Computed values

- amorphous HfO2 with 6.7 OH per nm², band of the bend of OH bonded to two Hf (mixed with the symmetric Hf-O stretch of OH bonded to two Hf; the 6th highest in wavenumber of 6 such; 2 modes per cell), 1.2 nm² cell: r²SCAN+rVV10 (remark: such values missed their lab check in r2SCAN+rVV10; one small patch, and a learned potential made the glass; less sure, as it couples to atoms that were held) harmonic wavenumber (intensity-weighted mean) 465 cm-1, harmonic wavenumber with D in place of H 379 cm-1
- arsenic selenide (space group C2/m), cadmium substitutional on arsenic, 4i site, CN = 6 (Se), mean d = 2.68 Å: HSE06 + a hydrogenic model with r²SCAN's band mass (remark: this method missed its lab check) transition level above valence band (0/-1) 0.00 eV, transition level below conduction band (0/-1) 1.02 eV
- InAl7N8 (space group Cm), B on In's site, an ordered alloy: DD-RSH-CAM emission width at 300 K (electron capture at charge +1) 0.74 eV
- an O vacancy with added N near the interface of amorphous HfO2 on amorphous InGaZn4O7, 1.8 Å into the amorphous InGaZn4O7 from interface 1: HSE06 (remark: one site in one model; the defect moves or rebonds away from this site) net spin moment (charge state +5) 0.00 μB, length of the N atom's shortest bond, to O (charge state +5) 1.212 Å, intrinsic atomic orbital (IAO) charge of the N atom (charge state +5) 0.35 e
- second transition state in the aqueous cleavage of the Si-O bond of Si(NH2)3-OSiH3 (a cluster model of silicon oxynitride) by F⁻ with NH4⁺, 3 further explicit waters, etchant at 1 mol/L, its parts already together, associative path; at this point: H transfer: B3LYP-D4/C-PCM Si-O distance (bond to the leaving group) 1.742 Å, magnitude of the imaginary frequency 1073 cm-1
- Ir35Ti65 in amorphous form, melt-and-quench method: PBEsol (remark: a learned potential made the glass) density 10.4 g/cm³
- reaction 2 Ni(iPr-dad)2(g) + SiCl4(g) → Ni2Si(s) + 2 iPr-dad(g) + 6 C2H4(g) + 4 HCN(g) + 4 HCl(g), iPr-dad: 1,4-diisopropyl-1,4-diazabutadiene: optB88-vdW//rev-vdW-DF2 (remark: this method missed its lab check, putting depositions too far uphill) electronic reaction energy 13.50 eV, reaction free energy with each gas at 1 bar (200 °C) 1.81 eV, reaction free energy with each gas at 1 bar (300 °C) -0.34 eV, reaction free energy with each gas at 1 bar (400 °C) -2.48 eV
- elementary step MoCl4* + SiCl3* → MoCl3* + SiCl4* on Si-terminated Mo5Si3(110): rev-vdW-DF2 (remark: this method missed its lab check; a bond is so stretched that an adsorbate may be little more than its pieces; close to its periodic image, so may depend on the cell's size; the barrier may be far too high, as the path may not begin at the reactant's lowest pose; the path's real top is probably higher; only an estimate, as no saddle converged) activation barrier from the separately adsorbed reactants 1.91 eV
- shorted capacitor of tetragonal (P4mm) BaTiO3 (001) between Ru(0001) electrodes, 11 cation planes thick, ending in TiO2, hcp Ru strained to fit the film, abrupt single-domain model, at the interface that the polarization points away from: r²SCAN+rVV10 (remark: not checked against measurements) areal density of contacts from the film's O to the electrode's Ru 12.7 per nm², shortest length of contacts from the film's O to the electrode's Ru 2.13 Å, mean length of contacts from the film's O to the electrode's Ru 2.21 Å, areal density of contacts from the film's Ti to the electrode's Ru 27.6 per nm², shortest length of contacts from the film's Ti to the electrode's Ru 2.49 Å, mean length of contacts from the film's Ti to the electrode's Ru 3.03 Å
- amorphous gallium-zinc oxide (1:1 Ga:Zn), Ga atom (with a share of the trapped electrons; neighbours O at 1.88, 1.91 and 1.92 Å; nearest metal Ga at 2.54 Å; 1.66 Å from the defect) at an O vacancy (charge 0; the missing O was bonded to 2 Ga and 1 Zn; nearest metals Ga at 1.5 Å, Ga at 1.7 Å, Zn at 2.5 Å, Ga at 3.5 Å and Ga at 3.8 Å): HSE06 on r²SCAN geometries (remark: such values missed their lab check; a learned potential made the glass) quadrupole coupling C_Q of ⁷¹Ga -15.4 MHz, field-gradient asymmetry η 0.78
- 4H-silicon carbide (space group P63mc), complex of an arsenic substitutional on silicon and a germanium substitutional on silicon, 4H polytype, charge +1, on the Si site with 4 C at 1.88 to 1.89 Å and the Si site with 4 C at 1.89 to 1.90 Å, atom: Ge with 4 C at 1.95 to 1.98 Å, part of the defect: r²SCAN Bader charge of Ge (ground state) 1.50 e
- a shorted capacitor of wurtzite Al0.67Sc0.33N (0001) on Pt(111) and under W-ended WN(0001), 8 cation planes thick, ordered alloy with zigzag chains of the rarer cation, fcc Pt and NiAs-type WN strained to fit the film, abrupt single-domain model, polarized toward the top interface, at the interface that the polarization points away from: r²SCAN+rVV10 (remark: not checked against measurements) distance from the film's outermost cations to the electrode's first plane 2.57 Å, buckling of the electrode's first plane 0.40 Å, Bader charge of the nearer half of the electrode 0.48 e/nm², mean Bader charge of the film's outermost N -1.83 e, greatest height of the film's N beyond its outermost cations 0.49 Å